Computed values

Zn5SSe3Te in Imm2, +1.5% biaxial strain in the (001) plane
functional: DFT-LDA
V/N: 22.8 Å³/atom

PtPdSi₂ in Pmc2₁
functional: DFT (PBEsol)
V/N: 14.8 Å³/atom

TiTaNb2Ru4 in Amm2, at 2 GPa
functional: MACE-MPA-0 (machine-learned potential)
V/N: 15.6 Å³/atom

layered LiMoO₂ in R-3m
functional: PET-OMAD-S (machine-learned potential)
V/N: 8.8 Å³/atom

NiFe2 in I4/mmm
functional: MEAM (force field)
V/N: 11.6 Å³/atom

La₂ScTaO₇ in Cmmm
functional: DFT (PBE)
V/N: 14.5 Å³/atom

MgCdZn₂O₄ in Pm, -1.6% isotropic strain within the (001) plane
functional: SevenNet-l3i5 (machine-learned potential)
V/N: 13.2 Å³/atom

SnSiO₄ in Cmmm
functional: PET-MAD-S 1.6 (machine-learned potential)
V/N: 9.9 Å³/atom